Calculated properties

* monoclinic HfO2 [P21/c], Al on Hf's site next to F on O's site, charge +1, spin 1/2, on the O site with 3 Hf at a mean 2.08 Å, about C1 symmetry, nucleus: O with 1 Al at 1.94 Å and 3 Hf at 2.23 to 2.67 Å, 2.4 Å from the atom with the most spin: hybrid DFT (HSE06) (remark: a lower, rearranged state exists) principal ¹⁷O hyperfine value (smallest in size) -2.54 MHz, principal ¹⁷O hyperfine value (middle in size) -2.63 MHz, principal ¹⁷O hyperfine value (largest in size) -89.2 MHz, core-polarization part of the isotropic ¹⁷O hyperfine coupling 24.6 MHz
* low quartz (SiO2), Mg_Si–N_O center, charge +2, spin 1/2, about C1 symmetry, nucleus: O with 1 N at 1.47 Å, 1 Si at 1.70 Å and 1 Mg at 2.00 Å, 1.47 Å from the atom with the most spin: hybrid DFT (HSE06) principal ¹⁷O hyperfine value (smallest in size) 4.35 MHz, principal ¹⁷O hyperfine value (middle in size) 6.09 MHz, principal ¹⁷O hyperfine value (largest in size) -28.5 MHz, core-polarization part of the isotropic ¹⁷O hyperfine coupling 6.65 MHz
* theta-Al2O3, V_Al–V_O center, charge +1, spin 1, on the Al site with 4 O at a mean 1.77 Å and the O site with 3 Al at a mean 1.83 Å, about C1 symmetry, nucleus: O with 2 Al at 1.89 to 1.90 Å, with the most spin: hybrid DFT (HSE06) principal ¹⁷O hyperfine value (smallest in size) 43.1 MHz, principal ¹⁷O hyperfine value (middle in size) 43.8 MHz, principal ¹⁷O hyperfine value (largest in size) -157 MHz, core-polarization part of the isotropic ¹⁷O hyperfine coupling 56.0 MHz